tetragonal MoCo (101) surface (P4/mmm, No. 123), 8.5 Å film
functional: PBEsol
WF: 5.05 eV

PdNiSi2 (Pmn21)
functional: r²SCAN
electronic DOS in a window of about ±0.2 eV centered on the Fermi energy: 0.234 states/eV per atom

cubic RbCdBr₃ (Pm3̄m, No. 221)
functional: AM05
electron band mass: 0.13 mₑ

Hf₂InC MAX phase
functional: PBE
unit cell dimension a: 3.327 angstrom
lattice constant c: 14.89 angstrom
crystal density: 11.26 g cm⁻³
average distance from each atom to its closest neighbor: 2.495 angstrom
shortest interatomic distance: 2.275 angstrom
measured: a = 3.3, c = 14.73 Å (MAX phase), density 11.57 g/cm³ (theoretical density from lattice parameters)

monoclinic Ca₂ZnCoSi₄O₁₂ (C2, No. 5)
functional: HSEsol
remark: doubtful: it includes the strain energy of another functional's geometry
formation energy referenced to the C2/c phases of CaCoSi₂O₆ and CaZnSi₂O₆: 2.910 meV atom⁻¹

alpha-cristobalite GeO₂ (001) surface (P4₁2₁2, No. 92), 5.5 Å film
functional: HSE06@PBE
calculated VBM–CBM gap: 3.74 eV
measured: bulk GeO2 (rutile, P42/mnm): optical gap 5.35 eV (direct-allowed transition)

ScInAlGaO6 (R3)
functional: MACE-MPA-0 (machine-learned potential)
arithmetic mean of the Voigt and Reuss shear moduli: 82.24 GPa
Hill Young's modulus E_H: 214.7 GPa
C11: 322.6 GPa
C12: 148.9 GPa
C13: 112.2 GPa
C33: 272.5 GPa

tetragonal MgZnO₂ (P4/mmm, No. 123)
functional: PBE
crystal density: 5.101 g cm⁻³
average distance from each atom to its closest neighbor: 2.144 angstrom
Mg–neighbour distance averaged over the 6 closest atoms: 2.148 angstrom
Zn–neighbour distance averaged over the 6 closest atoms: 2.148 angstrom

HfO₂, (100) film, about 9 Å thick
functional: revTPSS
calculated min. direct gap: 3.474 eV

orthorhombic Ni₂GeSi (110) surface (Pmm2, No. 25), 9.0 Å film
functional: PET-OMat-S (machine-learned potential)
γ_surf: 0.80 J/m²

orthorhombic PtPdGe₂ (Pmc2₁, No. 26)
functional: PBEsol
ΔH_f: -0.51 eV atom⁻¹

orthorhombic Au₄Ag (001) surface (Immm, No. 71), 7.4 Å film
functional: PBE
WF: 4.99 eV